DFT results

| crystal | space group | theory | magnetic moment [μB per atom] |
|---|---|---|---|
| AlCuLa | No. 189 | BEEF-vdW | 0.00 |
| Ba2NiSbO6 | R-3m | r2SCAN meta-GGA | 0.00 |